Formula; Case; Theory; Remark; Tungsten 4f7/2 electron binding energy below the Fermi level after calibration against a single experimental peak [eV]; Tungsten 4f7/2 core-electron binding energy shift (ΔCEBE) from the same level in the substrate [eV]
bare W(110); "surface W atom (bonded to 10 W, and to N, C and Si of the adsorbate; 0.1 Å above the adsorbate-free surface's top heavy atom) beside reacted SiH(NMe2)3 (split into C6H18N3Si (on W) and H (on W)), coverage 0.88 per nm²"; PBEsol ΔSCF on r2SCAN+rVV10 geometries; "its lab check passed, but had no case like this; other products may be lower"; 31.43; 0.03